α-cristobalite SiO2(101) with 4.9 single silanols per nm², band of the umbrella of CH3 bonded to Si (3 modes per cell) at the reacting site before the step O-SiMe3* + SiCl4 → O-SiCl3* + SiMe3Cl (earlier: SiMe3(NMe2) binds at O-H and loses NMe2 as HNMe2), 1.6 nm² cell | PBEsol (remark: not checked against measurements; rough, from few k-points) | infrared intensity (per cell, summed over both in-plane directions): 99 km/mol
clean Si(001)-2×1, band of the Ge-H stretch of GeH2 bonded to Ge (mixed with the antisymmetric Ge-H stretch of GeH2 bonded to two Ge; the higher in wavenumber of 2 such; one mode per cell) at the reacting site after the step Ge2H6(g) → Ge2H5* + H* (at the two atoms of one dimer (bare Si and bare Ge)), 2.4 nm² cell | rev-vdW-DF2 (remark: not checked against measurements; the product may have lower forms) | infrared intensity (per cell, field normal to the surface): 1.5 km/mol
β-Si3N4(10-10) with 4.5 NH2 and 4.5 NH per nm², band of the wag of NH2 bonded to Si (mixed with the motion of the slab's own bonds; 6 modes per cell), 1.3 nm² cell | PBEsol (remark: not checked against measurements; less sure, as it couples to atoms that were held) | infrared intensity (per cell, field normal to the surface): 190 km/mol